Computed values

[r2SCAN meta-GGA] amorphous In-Ga-Zn oxide (In:Ga:Zn = 4:2:3), O atom (bonded to 2 In and 1 Zn at 1.93 to 2.13 Å), defect-free, quenched sample 4 (remark: such values missed their lab check; a learned potential made the glass): ¹⁷O NMR quadrupolar coupling parameter C_Q = 4.49 MHz, electric field gradient asymmetry parameter = 0.41
[r2SCAN meta-GGA] amorphous indium gallium zinc oxide with an atomic ratio of In:Ga:Zn = 4:1:1, O atom (bonded to 3 In; 3.96 Å from the defect) at an O vacancy holding one H (charge -1; as H on metal; the missing O was bonded to 4 In; nearest metals In at 1.8 Å, In at 2.0 Å, In at 2.6 Å, In at 2.8 Å and In at 3.4 Å) (remark: such values missed their lab check; a learned potential made the glass; it may ionize in a larger cell; metals trap two of the electrons, and in HSE06 such forms are almost never as stable as charge +1): ¹⁷O NMR quadrupolar coupling parameter C_Q = 4.28 MHz, electric field gradient asymmetry parameter = 0.20